When magnesium cadmium oxide (Mg3Cd2O5) in #166 (on the lattice of Mg3Zn2O5) is calculated with r²SCAN, the average nearest-neighbour interatomic distance is 2.073 angstrom and the average distance from the Cd site to its 6 nearest neighbors is 2.245 angstrom.
When nickel chromium tin oxide (NiCr2SnO6) in #146 is calculated with TASK, the net magnetic moment μ is 0.4 μB/atom.
We ran GGA-PBEsol on the Sc-Ni-Al compound Sc3NiAl4 in #229 and found that its B0 is 90 GPa.
We ran PBEsol on HSE06 bands+SOC on Al1 B2 Ga1 N4 in #160 (+1% biaxial strain in the (0001) plane) and found that its orientation-averaged electron mobility at 300 K is 173.6 cm²/Vs, its average electron mobility μe parallel to the strain plane at 300 K is 148.5 cm²/Vs and its μe at 300 K (⊥ strained plane) is 223.7 cm²/Vs.
We ran HSE on Sc2Cu2C in R-3m (on the lattice of Sc2Ag2C) and found that its theoretical energy band gap is 0.0 eV.
We ran HSE on the Ta-Au compound TaAu5 in #12 (+3% biaxial strain in the (001) plane) and found that its mean density of states in a window of roughly ±0.2 eV centred on EF is 0.348 states/eV per atom, its E(ε) − E(0) is 18.63 meV atom⁻¹ and its half-trace of the in-plane stress tensor (compression negative) is 5.532 GPa.
We ran MACE-MPA-0 (machine-learned potential) on calcium manganese tin germanide (Ca4Mn4Sn3Ge) in #107 (on the lattice of Sr4Mn4Sn3Ge) (remark: without LO-TO splitting) and found that its highest-frequency Γ mode without LO–TO splitting is 173 1/cm.
We ran r²SCAN on cobalt platinum silicide (CoPt2Si6) in #164 and found that its mean density of states in a window of roughly ±0.2 eV centred on EF is 0.162 states/eV per atom.
We ran LAK on the Ti-Pt-Zn compound Ti4PtZn in #123 and found that its mean density of states in a window of roughly ±0.2 eV centred on EF is 0.593 states/eV per atom.
When In1 S4 Sb1 in #82 is calculated with GGA-PBEsol, the theoretical energy band gap is 1.6 eV.
We ran AM05 on C1 Ga2 O1 in #115 and found that its highest Γ-point phonon frequency of the simulation cell is 747.8 1/cm.
When Au2 Ga2 Se3 Te1 in #5 is calculated with SOGGA (remark: doubtful: the gap is so narrow that the bands may be inverted), the conduction-band effective mass is 0.04 m₀.
We ran GGA-PBEsol on ruthenium zinc nickel phosphide (Ru4Zn3NiP4) in #215 and found that its lowest optical phonon frequency at Γ (imaginary shown as negative) is 91.77 1/cm.
We ran HSE on V4Co4SiGe3 in P-43m and found that its formation enthalpy is -0.3 eV/atom.
We ran LDA on MgZrO3 in R3c and found that its volume per atom is 11 Å^3/atom.
We ran HSE on BaRhAsO6 in P312 and found that its density ρ is 5.367 g/cc, its average nearest-neighbour interatomic distance is 1.940 angstrom, its cell parameter a is 5.046 angstrom, its c is 5.769 angstrom and its average distance from the As site to its 6 nearest neighbors is 1.833 angstrom.
We ran HSE on silver iodide (AgI3) in #166 and found that its formation enthalpy is -0.3 eV/atom.
We ran PET-OMat-S (machine-learned potential) on the Fe-Pd-Pt compound Fe4PdPt3 in #139 and found that its G_VRH is 85.34 GPa, its VRH Young's modulus is 222.2 GPa, its elastic constant C11 is 324.1 GPa, its elastic constant C12 is 64.77 GPa, its elastic constant C13 is 153.7 GPa and its elastic constant C33 is 298.7 GPa.
When the Ag-Rh-Zn compound Ag2Rh3Zn in #123 is calculated with GGA-PBEsol, the elastic constant C13 is 164.7 GPa, the elastic constant C33 is 210.9 GPa, the elastic constant C44 is 89.05 GPa, the maximum atom-resolved spin moment is 0.485 μ_B, the Poisson's ratio νH in the Hill approximation is 0.356 and the longitudinal sound velocity vl (polycrystalline) is 4.837 km s⁻¹.
When the Mg-Zr-Ir compound MgZr2Ir3 in #123 is calculated with BEEF-vdW, the volume per atom is 17 Å^3/atom.
We ran PET-OMAD-S+D3(BJ) (machine-learned potential) on Cl3 Si1 in #148 (at 8 GPa) and found that its volume per atom is 20 Å^3/atom.
When Cd2 S4 Se1 Zn3 in #160 is calculated with GGA-PBEsol, the elastic constant C13 is 44.76 GPa, the elastic constant C33 is 125.7 GPa, the elastic constant C44 is 19.77 GPa, the Poisson's ratio νH in the Hill approximation is 0.339, the longitudinal sound velocity vl (polycrystalline) is 4.568 km s⁻¹ and the vt (polycrystal) is 2.252 km s⁻¹.
When the Zr-Zn-Ga compound ZrZn2Ga in #225 is calculated with MS-PBEl, the theoretical energy band gap is 0.0 eV.
We ran r²SCAN on magnesium indium oxide (MgIn3O) in #221 and found that its formation enthalpy is -0.2 eV/atom.